| Crystal | Symmetry | Case | Functional | Remark | Result |
|---|---|---|---|---|---|
| HgGeS | P3m1 | - | r2SCAN + SOC | The undoped crystal's own electrons and holes change the coefficient by 10 μV/K or more up to 10¹⁸ per cm³ at 600 K and up to 10¹⁹ at 900 K, and the second set's often at heavier doping and lower temperature too. Those values hang on the gap, and on giving electrons and holes the same relaxation time. r2SCAN usually makes a gap too narrow. HSE06 gives these bands a gap of 0.94 eV | undoped Seebeck coefficient (a, 600 K) -653 μV/K; undoped Seebeck coefficient (a, 900 K) -427 μV/K; undoped Seebeck coefficient (c, 600 K) 347 μV/K; undoped Seebeck coefficient (c, 900 K) 239 μV/K |
| AgAsSeO6 | P312 | at 300 K | DFT-r2SCAN | - | frequency below which heat is carried (50%) 172 cm-1; frequency below which heat is carried (90%) 383 cm-1 |
| Ba3Al4O9 | P-1 | at 300 K | DFT-r2SCAN | - | median free path (heat carriers) 44 nm; median speed (heat carriers) 2.4 km/s; median lifetime (heat carriers) 16 ps |
| CaMgGa | P-62m | - | DFT-r2SCAN | - | superconducting temperature at other mu star (0.10) 0.32 K; superconducting temperature at other mu star (0.16) 0.00 K |